Simulation summary

## Mg2SiTeSe3 [Cm, No. 8]
r2SCAN meta-GGA results
volume per atom: 29 Å^3/atom

## BaZnF4 (barium zinc fluoride) [Cmcm, No. 63]
r2SCAN meta-GGA results
lowest Γ-point phonon frequency excluding acoustic modes (imaginary reported as negative): -84.53 cm^-1
average ε∞: 2.448
n∞ (orientational average): 1.565
expt.: BaZnF4 (Cmc21): refractive index = 1.4967 (at 589 nm, least principal value)

## InB4N5 [I-4m2, No. 119]
GW (G0W0@r²SCAN) results
calculated energy band gap: 2.8 eV

## LaPtIrP2 (lanthanum platinum iridium phosphide) [I-4m2, No. 119]
DFT (PBEsol) results
DOS near EF (about ±0.2 eV): 0.665 states/eV per atom
polycrystalline shear modulus in the Voigt-Reuss-Hill approximation: 28.67 GPa
VRH Young's modulus: 79.88 GPa
elastic stiffness coefficient c11: 232.7 GPa
elastic stiffness coefficient c12: 112.2 GPa
elastic stiffness coefficient c13: 89.01 GPa

## Al3Cd3Sb3SO2 [Cm, No. 8]
r2SCAN meta-GGA results
remark: without LO-TO splitting
highest optical phonon frequency at Γ: 680 cm^-1

## RbAgS [P63/mmc]
DFT (PBEsol) results
remark: without LO-TO splitting
highest optical phonon frequency at Γ: 207 cm^-1

## YScCuAg intermetallic [F-43m, No. 216]
vdW-DF3-opt1 results
volume per atom: 20 Å^3/atom

## InKC2O6 [R-3, No. 148], biaxially strained by +1.6% in the (0001) plane, cell otherwise fixed
r2SCAN meta-GGA results
remark: without LO-TO splitting
highest optical phonon frequency at Γ: 1400 cm^-1